According to DFT-r2SCAN, La2Au in I4/mcm has a quadrupole coupling size (Au) of 98.6 MHz and a highest NQR line (Au) of 49.3 MHz.